Crystal & Symmetry & Functional & Calculated E_gap [eV] \\
\hline
In₂Mg₂O₅ & No. 194 & r2SCAN & 2.01 \\